Simulation summary

When yttrium sesquibromide [C2/m, no. 12] is calculated with HSE, the theoretical least direct gap is 1.25 eV and the theoretical band gap with spin-orbit coupling is 1.18 eV. When the (0001) surface of BaCa<sub>2</sub>MgSi<sub>2</sub>O<sub>8</sub> [P-3, no. 147] is calculated with r²SCAN (remark: about 1.7 eV less on a face of like energy), the semilocal electron affinity is 0.11 eV and the semilocal ionisation energy is 6.13 eV. When tetraarsenic tetraselenide [P2<sub>1</sub>/c, no. 14] is calculated with HSE06 with spin-orbit coupling where it matters, at 300 K, the density-of-states mass of the holes in HSE06 is 1.67 mₑ. When the (10-11) surface of MoCr7 [R-3m] is calculated with r²SCAN, the surface energy is 2.6 J/m2. When MnTaO4 [P-1] is calculated with HSE, the energy of formation is -2.5 eV/atom. When a neutral N vacancy in CaHf4N6 [Cmcm] (N-rich) is calculated with r²SCAN, the defect formation energy is 2.5 eV. When MgV<sub>2</sub>O<sub>5</sub> [Cmcm, no. 63] is calculated with r2SCAN+U, the net moment is 0.0 μB/atom. When YWB<sub>4</sub> [Pbam, no. 55] is calculated with r²SCAN, the mean linear thermal expansion at 300 K in the full quasi-harmonic approximation by r2SCAN is 5.2 10⁻⁶/K and the share of the positive part of the expansion at 300 K that modes with a negative Grüneisen parameter cancel, by r2SCAN is 0.00 %. When Bi<sub>2</sub>MoO<sub>6</sub> [Cmce, no. 64] is calculated with HSE, the theoretical least direct gap is 1.08 eV and the theoretical band gap with spin-orbit coupling is 0.96 eV. In experiments on Bi2MoO6 (γ, Pca21), the optical gap is 2.84 eV (powder, direct-gap Kubelka-Munk plot, 16 nm crystallites, diffuse reflectance). When the (110) surface of NbV<sub>3</sub>C<sub>2</sub> [Imma, no. 74] is calculated with r2SCAN+rVV10, the surface energy is 3.0 J/m2. We ran HSE on chalcopyrite BeSnP<sub>2</sub> and found that its theoretical least direct gap is 1.76 eV and its theoretical band gap with spin-orbit coupling is 1.61 eV. We ran r²SCAN on monoclinic potassium tetrafluoroargentate(II) and found that its density is 3.50 g/cm³, its energy above competing phases is 11 meV/atom and its cohesive energy is 3.45 eV/atom. When the (001) surface of infinite-layer LaNiO<sub>2</sub> is calculated with r²SCAN, the adsorption energy of H2O by r2SCAN is -0.96 eV, the adsorption energy of NH3 by r2SCAN is -0.84 eV and the adsorption energy of H2O less that of NH3 by r2SCAN is -0.116 eV. When a neutral vacant Se site in K<sub>4</sub>HfSe<sub>4</sub> [P4<sub>2</sub>/nmc, no. 137] is calculated with r2SCAN+rVV10, the change of the net moment by a vacancy is 0.00 μB. When the (102) surface of PrAgAs<sub>2</sub> [P4/nmm, no. 129] is calculated with r²SCAN, the adsorption energy of whole H2 in r2SCAN is -0.15 eV. We ran r²SCAN on the (01-12) surface of Sr<sub>5</sub>ZrTi<sub>4</sub>O<sub>15</sub> [R-3m, no. 166] and found that its ionization energy is 5.9 eV.